Simulation summary

At the PET-OMAD-S (machine-learned potential) level, tetragonal Hf4RhIn (P4/mmm) (+2.4% isotropic strain within the (001) plane) (remark: without LO-TO splitting) shows a highest-frequency Γ mode without LO–TO splitting of 162 cm⁻¹.

According to DFT-r2SCAN, Ni2AuCd (P4/mmm) (+1% uniaxial strain along [100]) (remark: without LO-TO splitting) has a highest-frequency Γ mode without LO–TO splitting of 223 cm⁻¹.

According to DFT-HSE06, NaLiAu2Pb2Te4 (P2) (-3% uniaxial strain along [100]) (remark: without LO-TO splitting) has a highest-frequency Γ mode without LO–TO splitting of 217 cm⁻¹.

According to DFT-PBEsol, rhombohedral Sc2Ni3Pt (R-3m) (remark: without LO-TO splitting) has a highest-frequency Γ mode without LO–TO splitting of 334 cm⁻¹.